Pd3Si4 (R-3m), -2.4% biaxial strain in the (0001) plane by PBEsol → calculated band-gap energy 0.00 eV
Ta₂VAlO₈ (I4̄) by HSE06 → calculated band-gap energy 3.09 eV
SiO₂ (I4₁/amd) by ωB97X → calculated band-gap energy 13.90 eV [measured: SiO2 (hexagonal, P3121): band gap 8.9 eV (direct)]
MnWC2 (P63/mmc) by PBEsol+DMFT → calculated band-gap energy 0.00 eV
Ag₂Mn₂AsS₆ (C2/m), no spin by HSE06 → calculated band-gap energy 0.00 eV
MoSn3S4Se4 (Pm) by rev-vdW-DF2 → calculated band-gap energy 0.00 eV
B2 RhAl (Pm-3m), +2% biaxial strain in the (110) plane by HSEsol → calculated band-gap energy 0.00 eV
MgHf2C (R3m), on the lattice of MgTi2C by HISS → calculated band-gap energy 0.00 eV
La₂Te₂S (R3̄m), +3% biaxial strain in the (0001) plane, other dimensions held by vdW-DF-cx → calculated band-gap energy 1.28 eV
In₂IrCa (Cmcm) by rSCAN → calculated band-gap energy 0.00 eV
Fe₂Si (P3̄m1) by LDA+SOC → calculated band-gap energy 0.00 eV
Ga₂TeSe₂ (P1), +2.4% biaxial strain in the (001) plane by GLLB-SC → calculated band-gap energy 2.05 eV